| Crystal | Symmetry | Functional | Remark | Result |
|---|---|---|---|---|
| trigonal CdAgLaP₂ | P3m1 | DFT (LDA) | - | hole effective mass (harmonic mean over directions) 0.171 m_0 |
| YScIn2N4 | P4mm | DFT-PBEsol | doubtful | hole effective mass (harmonic mean over directions) 0.761 m_0 |
| hexagonal SrHOI | P6₃mc | DFT (LDA) | - | hole effective mass (harmonic mean over directions) 0.822 m_0 |
| Pb2ZnI6 | P-31m | r2SCAN+D3(BJ) | - | hole effective mass (harmonic mean over directions) 0.638 m_0 |
| MgZnSn2P3Sb | P1 | DFT-PBEsol | - | hole effective mass (harmonic mean over directions) 0.131 m_0; Hill-averaged shear modulus G_H 27.84 GPa; E_Hill 72.07 GPa; maximum phonon frequency at Γ (simulation cell) 361.8 1/cm; energy of mixing ΔE_mix (reference states: Zn₂Sn₂P₃Sb and Mg₂Sn₂P₃Sb, both in space group C2) 7.672 meV/atom; ν_H 0.294 |
| tetragonal Ga₅P₄As | I4̄ | DFT-PBEsol | - | hole effective mass (harmonic mean over directions) 0.184 m_0; Hill-averaged shear modulus G_H 51.04 GPa; E_Hill 126.7 GPa; C11 139.8 GPa; C12 47.35 GPa |
| SrZrP2O8 | P-3 | BLYP | - | hole effective mass (harmonic mean over directions) 2.275 m_0 |
| rhombohedral CuRb₅Sb₂ | R3̄m | DFT-r2SCAN | - | hole effective mass (harmonic mean over directions) 1.287 m_0 |
| Li2ZnSnSeTe3 | Cm | HISS | doubtful | hole effective mass (harmonic mean over directions) 0.415 m_0 |
| rhombohedral B₂NP | R3m | TASK | - | hole effective mass (harmonic mean over directions) 0.257 m_0 |
| rhombohedral Al₄CdP₄S | R3m | BEEF-vdW | - | hole effective mass (harmonic mean over directions) 0.428 m_0 |
| HgHfI6 | R-3 | DFT (LDA) | - | hole effective mass (harmonic mean over directions) 0.502 m_0; Hill-averaged shear modulus G_H 13.90 GPa; E_Hill 36.52 GPa; C11 52.11 GPa; C12 23.62 GPa |
| Zn4SSeTe2 | Amm2 | DFT-r2SCAN | - | hole effective mass (harmonic mean over directions) 0.266 m_0 |
| monoclinic CaH₄S₂Br₂ | C2/m | vdW-DF-cx | - | hole effective mass (harmonic mean over directions) 1.155 m_0 |
| LiBeP | R-3m | PBEsol+D3(BJ) | - | hole effective mass (harmonic mean over directions) 0.325 m_0; Hill-averaged shear modulus G_H 57.85 GPa; E_Hill 138.5 GPa; C11 176.4 GPa; C12 38.55 GPa |
| Mg2CdZn2Se5 | R3m | vdW-DF-cx | - | hole effective mass (harmonic mean over directions) 0.400 m_0 |
| tetragonal HgCs₂GeSe₄ | I4̄ | DFT (LDA) | - | hole effective mass (harmonic mean over directions) 0.656 m_0; maximum phonon frequency at Γ (simulation cell) 265.0 1/cm |
| monoclinic CaSrBaS₃ | C2/m | DFT-r2SCAN | - | hole effective mass (harmonic mean over directions) 0.584 m_0; maximum phonon frequency at Γ (simulation cell) 286.3 1/cm; energy of mixing ΔE_mix (reference states: Ba₂CaS₃ and Sr₂CaS₃, both in space group P3̄m1) 14.97 meV/atom |
| cubic AuLaBa₂O₆ | Fm3̄m | HLE16 | doubtful | hole effective mass (harmonic mean over directions) 2.340 m_0 |
| orthorhombic Zn₃STe₂ | Cmc2₁ | DFT-PBEsol | - | hole effective mass (harmonic mean over directions) 0.312 m_0; Hill-averaged shear modulus G_H 26.79 GPa; E_Hill 69.62 GPa; ν_H 0.299; polycrystalline longitudinal sound velocity 4.153 km s⁻¹ |
| trigonal AlInBP₃ | P3m1 | DFT-r2SCAN | - | hole effective mass (harmonic mean over directions) 0.274 m_0 |
| trigonal Zr₂TiBa₃O₉ | P3̄m1 | DFT-PBEsol | doubtful | hole effective mass (harmonic mean over directions) 1.206 m_0 |
| monoclinic PbZnSr₂S₄ | P2/m | DFT (LDA) | - | hole effective mass (harmonic mean over directions) 0.567 m_0 |
| monoclinic Ag₄Ca₂Ba₂AsP₃ | Cm | DFT-r2SCAN | doubtful: the gap is so narrow that the bands may be inverted | hole effective mass (harmonic mean over directions) 0.108 m_0 |
| CdIn4P4S | R3m | DFT-PBEsol | - | hole effective mass (harmonic mean over directions) 0.138 m_0; Hill-averaged shear modulus G_H 29.11 GPa; E_Hill 76.03 GPa; C11 111.7 GPa; C12 45.50 GPa |
| YScLu4Ta2O14 | C2/m | DFT-HSE06 | - | hole effective mass (harmonic mean over directions) 1.537 m_0 |
| trigonal HgCd₅Te₆ | P31m | optB86b-vdW | - | hole effective mass (harmonic mean over directions) 0.104 m_0 |
| hexagonal GaIn₂ScO₆ | P6̄m2 | DFT-PBEsol | doubtful | hole effective mass (harmonic mean over directions) 1.687 m_0 |
| rhombohedral FeLiF₆ | R3̄ | DFT-PBEsol | - | hole effective mass (harmonic mean over directions) 4.482 m_0; Hill-averaged shear modulus G_H 14.83 GPa; E_Hill 33.76 GPa; C11 29.68 GPa; C12 -1.17 GPa; C13 12.05 GPa |
| cubic MoMgSrRaO₆ | F4̄3m | DFT-PBEsol | doubtful | hole effective mass (harmonic mean over directions) 1.637 m_0 |
| monoclinic SnAg₂SeSTe | Cc | DFT-HSE06 | - | hole effective mass (harmonic mean over directions) 0.263 m_0; energy of mixing ΔE_mix (reference states: Ag₂SnSe₂Te and Ag₂SnS₂Te, both in space group Cmc21) -0.372 meV/atom |
| trigonal OsCa₂O₆ | P3̄ | EV93 | doubtful | hole effective mass (harmonic mean over directions) 2.587 m_0 |